r²SCAN's bands fitted to HSE06's (with spin-orbit coupling) gives Cu2CdSiTe2S2 [Fmm2] a bandgap of the input band structure (HSE06 with SOC) of 1.14 eV.
r²SCAN's bands fitted to HSE06's (with spin-orbit coupling) gives wurtzite GaN [P6_3mc] a bandgap of the input band structure (HSE06 with SOC) of 3.20 eV.
r²SCAN's bands fitted to HSE06's (with spin-orbit coupling) predicts that Mg4CdTe5 [P3m1] has a bandgap of the input band structure (HSE06 with SOC) of 2.21 eV.
r²SCAN's bands fitted to HSE06's (with spin-orbit coupling) gives hexagonal Y2O2S [P-3m1] a bandgap of the input band structure (HSE06 with SOC) of 4.12 eV.